Simulation summary

Calculations on the third transition state in the aqueous cleavage of the Ge-H bond of GeH(GeH3)2-H (a cluster model of germanium) by OH⁻ (2 further explicit waters, etchant at 1 mol/L, associative path; at this point: H transfer) with ωB97M-V/SMD//B3LYP-D4 yield an IAO charge on the central Ge atom of 0.57 e and an IAO charge on the leaving H of -0.47 e.